First-principles data

Within HSE06 on r2SCAN geometries, an O atom (bonded to 2 In, 1 Ga and 1 Zn at 1.87 to 2.46 Å) in amorphous In-Ga-Zn oxide (In:Ga:Zn = 10:1:1) (defect-free, quenched sample 1) (remark: such values missed their lab check; a learned potential made the glass) is found to have a ¹⁷O quadrupolar coupling constant C_Q of 3.72 MHz. An O atom (bonded to 3 In and 1 Ga; 2.84 Å from the defect) at interstitial H (charge -1; as a hydroxyl; nearest metals Zn at 2.3 Å, Zn at 2.5 Å, In at 2.5 Å, In at 2.8 Å and Ga at 3.0 Å) in amorphous In-Ga-Zn oxide (In:Ga:Zn = 3:1:1) was studied in LAK on r2SCAN geometries (remark: such values missed their lab check; a learned potential made the glass; metals trap two of the electrons, and in HSE06 such forms are almost never as stable as charge +1; includes a lasting rearrangement of the glass), where its ¹⁷O quadrupolar coupling constant C_Q equals -2.32 MHz. Within r²SCAN, an O atom (bonded to 2 In and 2 Zn; 3.31 Å from the defect) at an O vacancy holding two H (charge +2; as one H on metal and a hydroxyl; the missing O was bonded to 1 In, 1 Ga and 1 Zn; nearest metals Ga at 1.8 Å, In at 2.4 Å, Zn at 2.5 Å, Zn at 3.0 Å and Ga at 3.6 Å) in amorphous InGaZnO4 (remark: such values missed their lab check; a learned potential made the glass) is found to have a ¹⁷O quadrupolar coupling constant C_Q of 2.29 MHz and an EFG tensor asymmetry of 0.61. Within r²SCAN, an O atom (bonded to 2 In and 2 Zn; 3.69 Å from the defect) at interstitial H (charge -1; as a hydroxyl; nearest metals Zn at 2.6 Å, In at 2.7 Å, In at 2.8 Å, Zn at 2.9 Å and Zn at 2.9 Å) in amorphous indium-zinc oxide (1:3 In:Zn) (remark: such values missed their lab check; a learned potential made the glass; it may ionize in a larger cell; metals trap two of the electrons, and in HSE06 such forms are almost never as stable as charge +1) is found to have a ¹⁷O quadrupolar coupling constant C_Q of -2.42 MHz and an EFG tensor asymmetry of 0.36. Within r²SCAN, an O atom (bonded to 3 In; 3.28 Å from the defect) at an O vacancy (charge 0; the missing O was bonded to 4 In; nearest metals In at 1.6 Å, In at 2.1 Å, In at 2.1 Å and In at 2.7 Å) in amorphous In2O3 (remark: such values missed their lab check; a learned potential made the glass; it may ionize in a larger cell) is found to have a ¹⁷O quadrupolar coupling constant C_Q of 5.48 MHz and an EFG tensor asymmetry of 0.53. Within LAK on r2SCAN geometries, an O atom (bonded to 4 In at 2.11 to 2.31 Å) in non-crystalline In–Ga–Zn oxide with [In]:[Ga]:[Zn] = 4:1:1 (defect-free, quenched sample 2) (remark: such values missed their lab check; a learned potential made the glass) is found to have a ¹⁷O quadrupolar coupling constant C_Q of -2.26 MHz. An O atom (bonded to 2 In and 1 Ga; 2.73 Å from the defect) at an O vacancy holding two H (charge 0; as two H on metals; the missing O was bonded to 2 In and 1 Zn; nearest metals In at 2.1 Å, In at 2.1 Å, Zn at 2.2 Å, In at 3.2 Å and Zn at 3.2 Å) in amorphous In-Ga-Zn oxide (In:Ga:Zn = 5:1:3) was studied in LAK on r2SCAN geometries (remark: such values missed their lab check; a learned potential made the glass), where its ¹⁷O quadrupolar coupling constant C_Q equals 3.59 MHz. An O atom (bonded to 3 Ga at 1.84 to 1.90 Å) in amorphous gallium-zinc oxide (1:1 Ga:Zn) (defect-free, quenched sample 1) was studied in HSE06 on r2SCAN geometries (remark: such values missed their lab check; a learned potential made the glass), where its ¹⁷O quadrupolar coupling constant C_Q equals 6.59 MHz. An O atom (bonded to 2 In and 2 Zn; 3.26 Å from the defect) at an O vacancy holding one H (charge -1; as H on metal; the missing O was bonded to 2 In and 1 Ga; nearest metals In at 2.0 Å, In at 2.3 Å, Ga at 2.4 Å, Ga at 3.0 Å and Zn at 3.5 Å) in non-crystalline In–Ga–Zn oxide with [In]:[Ga]:[Zn] = 3:1:2 was studied in LAK on r2SCAN geometries (remark: such values missed their lab check; a learned potential made the glass; metals trap two of the electrons, and in HSE06 such forms are almost never as stable as charge +1), where its ¹⁷O quadrupolar coupling constant C_Q equals -3.04 MHz. Within LAK on r2SCAN geometries, an O atom (bonded to 4 In; 3.15 Å from the defect) at an O vacancy (charge 0; the missing O was bonded to 4 In; nearest metals In at 2.1 Å, In at 2.2 Å, In at 2.6 Å, In at 2.7 Å and Zn at 3.3 Å) in amorphous indium-zinc oxide (5:1 In:Zn) (remark: such values missed their lab check; a learned potential made the glass; the structure isn't a minimum in HSE06) is found to have a ¹⁷O quadrupolar coupling constant C_Q of 2.31 MHz. Within LAK on r2SCAN geometries, an O atom (bonded to 2 Ga and 1 Zn; 3.10 Å from the defect) at an O vacancy holding one H (charge +1; as H on metal; the missing O was bonded to 2 Ga and 1 Zn; nearest metals Ga at 2.0 Å, Ga at 2.0 Å, Zn at 2.9 Å, Ga at 3.2 Å and Ga at 3.3 Å) in amorphous In-Ga-Zn oxide (In:Ga:Zn = 1:3:2) (remark: such values missed their lab check; a learned potential made the glass) is found to have a ¹⁷O quadrupolar coupling constant C_Q of 4.95 MHz. An O atom (bonded to 1 In and 2 Ga; 3.86 Å from the defect) at interstitial H (charge -1; as H on metal; nearest metals Ga at 1.6 Å, Ga at 2.5 Å, In at 2.7 Å, Ga at 2.9 Å and Ga at 3.4 Å) in non-crystalline In–Ga–Zn oxide with [In]:[Ga]:[Zn] = 1:4:1 was studied in LAK on r2SCAN geometries (remark: such values missed their lab check; a learned potential made the glass; usually not the lowest form at this charge), where its ¹⁷O quadrupolar coupling constant C_Q equals 6.04 MHz. Within LAK on r2SCAN geometries, an O atom (bonded to 1 Ga and 2 Zn; 2.98 Å from the defect) at interstitial H (charge +1; as a hydroxyl; nearest metals Zn at 2.4 Å, In at 2.4 Å, Zn at 2.6 Å, Ga at 2.7 Å and Zn at 2.9 Å) in non-crystalline In–Ga–Zn oxide with [In]:[Ga]:[Zn] = 2:2:1 (remark: such values missed their lab check; a learned potential made the glass) is found to have a ¹⁷O quadrupolar coupling constant C_Q of 3.84 MHz. An O atom (bonded to 2 In, 1 Ga and 1 Zn; 3.16 Å from the defect) at an O vacancy holding one H (charge -1; as H on metal; the missing O was bonded to 1 In, 2 Ga and 1 Zn; nearest metals Ga at 1.7 Å, Ga at 1.7 Å, Zn at 1.9 Å, In at 2.6 Å and Ga at 3.2 Å) in amorphous In-Ga-Zn oxide (In:Ga:Zn = 1:3:6) was studied in r²SCAN (remark: such values missed their lab check; a learned potential made the glass; metals trap two of the electrons, and in HSE06 such forms are almost never as stable as charge +1), where its ¹⁷O quadrupolar coupling constant C_Q equals 1.84 MHz and its EFG tensor asymmetry equals 0.83. Within r²SCAN, an O atom (bonded to 1 In, 1 Ga and 1 Zn; 2.67 Å from the defect) at interstitial H (charge +1; as a hydroxyl; nearest metals In at 2.6 Å, In at 2.8 Å, In at 2.8 Å, In at 3.0 Å and Ga at 3.1 Å) in amorphous In-Ga-Zn oxide (In:Ga:Zn = 2:1:1) (remark: such values missed their lab check; a learned potential made the glass) is found to have a ¹⁷O quadrupolar coupling constant C_Q of 5.65 MHz and an EFG tensor asymmetry of 0.31. Within HSE06 on r2SCAN geometries, an O atom (neighbours Zn at 1.98 Å (which has 4 O), In at 2.06 Å (5 O), In at 2.10 Å (5 O); 2.53 Å from the defect) at an O vacancy (charge 0; the missing O was bonded to 2 In and 2 Zn; nearest metals In at 2.0 Å, Zn at 2.0 Å, Zn at 2.1 Å, In at 2.4 Å and Zn at 3.4 Å) in amorphous indium-zinc oxide (1:2 In:Zn) (remark: such values missed their lab check; a learned potential made the glass; it may ionize in a larger cell) is found to have a ¹⁷O quadrupolar coupling constant C_Q of 5.87 MHz and an EFG tensor asymmetry of 0.62. An O atom (neighbours Ga at 1.76 Å (which has 3 O), Ga at 1.79 Å (4 O); 2.21 Å from the defect) at an O vacancy holding one H (charge +1; as H on metal; the missing O was bonded to 3 Ga; nearest metals Ga at 1.7 Å, Ga at 1.8 Å, Ga at 2.2 Å, Ga at 3.5 Å and Ga at 3.5 Å) in amorphous gallium-zinc oxide (5:1 Ga:Zn) was studied in r²SCAN (remark: such values missed their lab check; a learned potential made the glass; the sign means little, as η is near 1), where its ¹⁷O quadrupolar coupling constant C_Q equals -5.18 MHz and its EFG tensor asymmetry equals 0.94. An O atom (bonded to 4 Zn at 1.91 to 1.99 Å) in amorphous In-Zn oxide (In:Zn = 1:5) (defect-free, quenched sample 1) was studied in r2SCAN with semicore states (remark: such values missed their lab check; a learned potential made the glass; the sign means little, as η is near 1), where its ¹⁷O quadrupolar coupling constant C_Q equals 1.36 MHz. Within r²SCAN, an O atom (bonded to 1 In and 3 Zn at 1.95 to 2.12 Å) in non-crystalline In–Ga–Zn oxide with [In]:[Ga]:[Zn] = 1:1:4 (defect-free, quenched sample 3) (remark: such values missed their lab check; a learned potential made the glass) is found to have a ¹⁷O quadrupolar coupling constant C_Q of 1.48 MHz and an EFG tensor asymmetry of 0.27. Within HSE06 on r2SCAN geometries, an O atom (bonded to 1 In and 2 Ga; to 2 In and 2 Ga without the defect; 3.35 Å from the defect) at interstitial H (charge +1; as a hydroxyl; nearest metals In at 2.7 Å, In at 2.7 Å, Ga at 2.8 Å, In at 2.8 Å and In at 2.9 Å) in amorphous indium-gallium oxide (1:1 In:Ga) (remark: such values missed their lab check; a learned potential made the glass; includes a lasting rearrangement of the glass) is found to have a ¹⁷O quadrupolar coupling constant C_Q of 4.31 MHz.